Calculated properties

With DFT-LDA, we obtain for cubic Sc2Pd (No. 227) (remark: doubtful: it includes the strain energy of another functional's geometry) a ΔHf of -0.67 eV atom⁻¹.
Calculations on a substitutional Cd impurity at the Mg site in tetragonal Ba2MgAu3Zn4 (No. 115) (on 1 of 4 sublattice sites) with rMS-RPBEl yield a DOS within ~0.4 eV of EF of 0.508 states/eV per atom.
Calculations on tetragonal TiNi3Zn2(1 0 1) (No. 123) (10.5 Å thick layer) with DFT-LDA (remark: doubtful: it includes the strain energy of another functional's geometry) yield a surface energy per unit area of 2.86 J m-2.
With HSE06 hybrid DFT, we obtain for monoclinic Fe2Pt2Pd5(0 1 0) (No. 12) (7.6 Å thick layer) (remark: doubtful: it includes the strain energy of another functional's geometry) a surface energy per unit area of 1.73 J m-2.
With PBEsol+D3(BJ), we obtain for a substitutional Ga impurity at the Hg site in trigonal HgGeSe (No. 156) (11.1% Ga doping) a DOS within ~0.4 eV of EF of 0.262 states/eV per atom.
Calculations on a substitutional Ge impurity at the P site (next to 3 B and 1 Ga) in trigonal GaB2P2Sb (No. 156) (on 1 of 8 sublattice sites) with HSE06 hybrid DFT (remark: doubtful: it includes the strain energy of another functional's geometry) yield a substitution energy of 0.50 eV.
Calculations on tetragonal LuVNO (No. 123) with r2SCAN meta-GGA yield a unit-cell parameter a of 3.244 Å and a cell length c of 4.461 Å.
Calculations on hexagonal Pt5Al (No. 189) with HSE12 yield a calculated band gap Eg of 0.00 eV.
With r2SCAN meta-GGA, we obtain for a neutral Sn interstitial in SnSi8C (P1) (30-atom cell) a maximum displacement of a host atom from its unrelaxed position of 1.198 Å.
With r²SCAN+rVV10, we obtain for a 2D sheet of rhombohedral Sn2Te3 (No. 166) (2-layer) an E_vac − EF of 4.90 eV.
Calculations on a substitutional Zr impurity at the Ti site in monoclinic BaSrTiSe4 (No. 11) (on 1 of 4 sublattice sites) with BLYP yield a calculated widest DOS gap near the Fermi level EF of 1.814 eV and a calculated occupied-unoccupied gap of 1.814 eV.
With DFT (PBEsol), we obtain for tetragonal Fe2MnGeN (No. 140) (remark: not the ground state; doubtful) a ΔHf of -0.31 eV atom⁻¹.
Measurements on undoped ZnSe (F-43m) find a band gap of 2.7 eV (bulk). With SCAN+rVV10, we obtain for a substitutional Zr impurity at the Zn site in sphalerite ZnSe (on 1 of 16 sublattice sites) a calculated widest DOS gap near the Fermi level EF of 1.827 eV and a calculated occupied-unoccupied gap of 0.000 eV.
Calculations on CuNbSe3 (R-3) with PBEsol+DMFT yield a largest persistent d-electron local moment in the paramagnet of 0.098 μB, a maximum instantaneous local moment of a d shell of 1.696 μB and a quasiparticle mass enhancement of 1.045.
With DFT (PBEsol), we obtain for monoclinic Ga6AlN7 (No. 8) a calculated widest DOS gap near the Fermi level EF of 1.974 eV and a calculated occupied-unoccupied gap of 1.974 eV.
With r²SCAN+rVV10, we obtain for Sn substituting for Bi (next to 6 Te) in GeBi4STe6 (P-3m1) (1 in 12) a unit-cell parameter a of 4.291 Å, a cell length c of 24.02 Å, a ⟨dNN⟩ (dopant site, 6-fold coordination) of 3.103 Å and a relative change in mean atomic volume of -0.826 %.
With r2SCAN meta-GGA, we obtain for the (010) surface of TiNbNi (Ima2) (9.1 Å film) an average nearest-neighbor distance of 2.499 Å, a separation of the film's two opposite outermost atomic planes of 7.555 Å and a separation of the closest pair of atoms of 2.410 Å.
With r²SCAN+D3(BJ), we obtain for a 2D sheet of monoclinic LiH2N (No. 15) (3-layer) a conduction band minimum below the vacuum level of 1.29 eV.
With DFT (PBEsol), we obtain for hexagonal ScCu3Ga2(10-10) (No. 194) (3.6 Å thick layer) (remark: doubtful) a DOS within ~0.2 eV of EF of 0.726 states/eV per atom.
Calculations on a substitutional Sn impurity at the Sb site in tetragonal ordered SrPd2P1.5Sb0.5 (No. 115) (on 1 of 4 sublattice sites) with r²SCAN+SOC yield a substitution energy of 0.05 eV.
Calculations on rhombohedral Al2B2P3Sb(11-20) (No. 160) (3.7 Å thick layer) with HSE06 hybrid DFT (remark: doubtful: it includes the strain energy of another functional's geometry) yield a surface energy per unit area of 0.64 J m-2.
Calculations on a neutral Sc vacancy in thortveitite-type Sc2Si2O7 (vs. pure elements, 33 atoms/cell) with r2SCAN meta-GGA yield an energy of formation of 15.14 eV.
Calculations on monoclinic PbCdSn2Te4(0 1 0) (No. 12) (11.1 Å thick layer) with HSE06 hybrid DFT yield a conduction band minimum below the vacuum level of 3.99 eV.
Calculations on tetragonal Pd4Si(1 0 0) (No. 125) (11.0 Å thick layer) with HISS yield a DOS within ~0.2 eV of EF of 0.265 states/eV per atom.